First-principles data

formula  space group  case  theory  remark  result
α-cristobalite SiO2(101) at a coverage of 4.9 NH2 nm⁻²  -  band of the torsion of CH3 bonded to N (mixed with the Hf-N stretch of N bonded to two C and Hf; one mode per cell) at the reacting site after the step N-H* + Hf(NEtMe)4 → N-Hf(NEtMe)3* + HNEtMe, simulation cell of 1.6 nm²  r²SCAN+rVV10  such values missed their lab check in r2SCAN+rVV10; one of several forms of this termination; the product may have lower forms  vibrational frequency in the harmonic approximation 304 cm-1; harmonic frequency of the deuterated isotopologue (D replacing H) 251 cm-1
the reaction CCCCC* → CCC* + C2* on Al/Cu-terminated η2-CuAl(001) (axes b < c < a)  -  -  r²SCAN+rVV10//rev-vdW-DF2  not checked against measurements  reaction energy at infinite separation of the adsorbed species 0.95 eV
conversion of [Ge(OH)4] to [Ge(C9H6NO)(OH)3] in water with uptake of C9H7NO and release of H2O  -  ligand, in any protonation state: 8-hydroxyquinolinate  ωB97M-V/SMD//B3LYP-D4 with 12 explicit outer waters plus a DLPNO-CCSD(T) correction found without them  not checked against measurements, and ωB97M-V/SMD's mean absolute error on binding constants is 2.5 log units  log_10 K (25 °C) 5.0
an O vacancy with added S near the interface of amorphous Al2O3 on amorphous SiO2  -  0.6 Å into the amorphous Al2O3 from interface 1  DFT (r2SCAN)  one site in one model; shallow levels aren't counted; includes a wider rearrangement of the stack; its depth differs with its charge  stable charge state at the a-Al2O3 VBM 2 e; thermodynamically stable charge state for E_F at the a-Al2O3 CBM 0.00 e
iridium monosilicide  #62  Br interstitial (Br_i), minimum-energy configuration, Br_Si plus kicked-out Si, Br coordination 6 Ir + 3 Si, off-lattice host Si  DFT (r2SCAN)  -  minimum Br-Ir distance 2.52 Å; minimum Br-Si distance 2.88 Å; Br offset from the closest perfect-lattice Si position (a vacancy) 0.14 Å
gaseous Mo(EtCp)  -  name: (ethylcyclopentadienyl)molybdenum  PBE0-D3(BJ)//ωB97X-D3(BJ)  -  adiabatic electron affinity 0.96 eV
amorphous In-Ga-Zn-O (In:Ga:Zn = 4:1:1)  -  O atom (neighbours Zn at 1.96 Å (which has 4 O), In at 2.13 Å (5 O), In at 2.16 Å (4 O), In at 2.24 Å (5 O); 2.76 Å from the defect) at an O vacancy holding one H (charge +1; as H on metal; the missing O was bonded to 3 In; nearest metals In at 2.1 Å, In at 2.2 Å, In at 2.2 Å, In at 3.0 Å and In at 3.5 Å)  HSE06 on r²SCAN geometries  such values missed their lab check; a learned potential made the glass  ¹⁷O quadrupolar coupling constant C_Q 0.85 MHz; EFG asymmetry parameter η 0.44
bare GaN(10-10) surface  -  ordered monolayer of the phosphonic acid C4H11O3P (R-PO(OH)2 → RPO3H* + H*, R = butyl, H* on a surface anion), surface density 2.43 molecules per nm², 2 in each cell  BEEF-vdW on rev-vdW-DF2 geometries  this kind of calculation missed its lab check; such changes were mostly too negative; protons moved, so the layer isn't quite the equation's product  ΔΦ (vacuum level shift, no band bending) 0.68 eV
monoclinic hafnium oxide  #14  vacancy–H defect pair (V_O–H_i), 4-fold Hf-coordinated O site, mean distance 2.20 Å, total magnetic moment 1 μB for q = 0 and 0 μB for q = -1, metastable configuration for q = 0  hybrid DFT (HSE06)  one charge is never the lowest (negative U)  configuration coordinate displacement ΔQ for the 0/-1 transition 4.34 amu^½ Å; largest shift in atomic position between the relaxed 0 and -1 charge states 1.56 Å
Al(CH3)3Cl_ads + MoCl4_ads → Al(CH3)2Cl_ads + Mo(CH3)Cl4_ads over Mo(111)  -  -  optB88-vdW//rev-vdW-DF2  this method puts whole depositions too far uphill  reaction energy at infinite separation of the adsorbed species -1.35 eV
CHCHCH adsorbed on Si-terminated NiSi2(111) with 15.6 × 10¹⁴ atoms/cm² of predeposited Si  -  A = 1.15 nm²  rev-vdW-DF2  the surface itself rearranges; the layer rearranges into a lower form than its reference  q_ads (Bader) -1.82 e; Δφ on adsorption -0.57 eV; highest harmonic vibrational frequency of the adsorbate 3071 cm-1
cubic strontium titanate  -  Au atom occupying a Sr lattice site (Au_Sr)  G0W0 from r²SCAN + r²SCAN relaxation energies  spin-orbit coupling matters here, and is left out; less sure for a partly filled d or f shell; the host's gap is unsure; not converged with the cell's size; not checked against measurements  triple donor level (3+/2+) above E_v 0.25 eV
monoclinic zirconia  -  Nb–Sr defect pair (Nb_Zr–Sr_Zr), charge 0, spin 1/2, about C1 symmetry, nucleus: Zr with 7 O at 2.03 to 2.25 Å, 3.12 Å from the atom with the most spin  DD-PBE0 on HSE06 geometries  this charge is never the stable one; the isotropic part is numerically unsure by about 3 MHz; the isotropic part lacks core polarization  ⁹¹Zr isotropic hyperfine coupling constant 4.18 MHz
Al3Ni2  #164  Os solute, chemical potentials bounded by the elemental phases or spontaneous vacancy formation, competing compounds not considered  PBEsol on r²SCAN geometries  the same calculation in r2SCAN missed its lab check; this route is in doubt  equilibrium E_a for Al-vacancy-assisted diffusion from the ground-state site, Ni-rich 3.46 eV; equilibrium activation energy for diffusion by the Al vacancy mechanism, relative to its most stable site (Al-rich limit) 7.08 eV
bare m-WO3(001) surface  -  recoil ejection of WO from the surface, outward normal recoil of the entire WO group, E = 13.67 eV (5 W-O bonds to the substrate, W depth 1.65 Å from the topmost atom), 1.08 nm² lateral cell, 0 K, 1 trajectory, ejected fragment = kicked atoms + ligands carried along − any that split off  r²SCAN molecular dynamics  may be off, as the trajectory didn't conserve energy well  magnetic moment within the departing fragment's atomic spheres at 179.51 fs 0.00 Bohr magnetons; magnetic moment within the departing fragment's atomic spheres at 218.5 fs 0.00 Bohr magnetons; magnetic moment within the departing fragment's atomic spheres at 260.5 fs 0.00 Bohr magnetons; magnetic moment within the departing fragment's atomic spheres at 311.5 fs 0.00 Bohr magnetons; magnetic moment within the departing fragment's atomic spheres at 356.5 fs 0.00 Bohr magnetons
Te-substituted InGaZnO4 (R3m, 11.1% of the In sublattice, 1.4×10²¹ cm⁻³)  -  Ga and Zn ordered into separate layers, periodic C_1h impurity centers in the neutral charge state, lattice vectors from r2SCAN before doping, SOC off  HSE06 on r²SCAN geometries  not checked against measurements; another form is close in energy, and other methods may prefer it  relative band velocity at E_F (doped/undoped, with the dopant-array band-folding correction) 0.93; band-unfolding weight on the Fermi surface 86 %; contribution of tellurium orbitals to the band on the Fermi surface (FS) 4.7 %; site-projected band weight at the Fermi surface (replaced atom, before doping) 2.9 %